Compound; Space group; Method; Remark; Excess enthalpy over a mechanical mixture of I4/m Ti₅Te₄ and I4/m Mn₅Te₄ [meV/atom]
Ti4MnTe4; I4/m; r2SCAN; doubtful: it includes the strain energy of another functional's geometry; -64.76